First-principles data

With r2SCAN+D4, we obtain for rhombohedral scandium iodide (ScI3) in R-3 a formation energy of -1.4 eV/atom. As measured, it has a formation enthalpy of -531.7 kJ/mol, or -1.378 eV/atom (298 K). Calculations on triclinic lithium nitridoferrate(II) (Li4FeN2) in P-1 with r2SCAN yield a formation energy of -0.4 eV/atom. Calculations on orthorhombic BaLu2ZnO5 in Immm with r2SCAN yield a formation energy of -3.1 eV/atom. Calculations on monoclinic silver hexathiohypodiphosphate (Ag2PS3) in C2/m with r2SCAN+D4 yield a formation energy of -0.2 eV/atom.